Simulation summary

| Crystal | Symmetry | System | Theory | Remark | E_surf [J/m2] | experiment |
|---|---|---|---|---|---|---|
| θ-tantalum(III) nitride(11-20) | - | 10.2 Å slab | PW91 | doubtful: it includes the strain energy of another functional's geometry | 3.30 | - |
| In3NP2(11-20) | P3m1, #156 | 7.9 Å slab | DFT-PBEsol | - | 0.53 | - |
| elemental chromium(111) | Im-3m, #229 | 8.9 Å slab | WC | doubtful: it includes the strain energy of another functional's geometry | 3.74 | Cr (bcc, Im-3m): mean surface energy = 2.2 J/m² |
| hexagonal gallium mononitride(10-10) | - | 11.0 Å slab | DFT-PBEsol | - | 1.78 | - |